Simulation summary

| Crystal | Space group | Functional | Result |
|---|---|---|---|
| orthorhombic C4N4Se | Cmcm | r2SCAN+rVV10 | mass density 1.90 g/cm^3; formation energy ΔEcp relative to the most competing phases 559 meV atom⁻¹; energy of cohesion 5.32 eV/atom |
| CsCr5Te2Se6 | C2/m | r2SCAN | site magnetic moment (max.) 2.97 μ_B; net magnetization 0.52 T; FM stabilisation energy against the most favourable competing order 9 meV per magnetic atom |
| AlB3O6 | P-1 | r2SCAN | enthalpy of formation -2.71 eV/atom |
| monoclinic Pb2Tl2S3 | C2/c | r2SCAN+rVV10 | computed band gap 1.20 eV |
| rhombohedral La2GeTe | R-3m | r2SCAN+rVV10 | volume per atom 32.5 Å³ per atom |
| CdZnSiTe4 | I-4 | r2SCAN | enthalpy of formation -0.34 eV/atom |
| Yb2Ta2WGe4 | P21/c | r2SCAN | enthalpy of formation -0.51 eV/atom |
| orthorhombic Ni4BP | Pmc2_1 | r2SCAN | enthalpy of formation -0.40 eV/atom |